Calculated properties

| compound | space group | functional | E_mix (ref. In2NbVO8 and In2NbPO8, both Amm2) [meV atom⁻¹] |
|---|---|---|---|
| In4Nb2O16PV | #44 | GGA-PBEsol | 3.401 |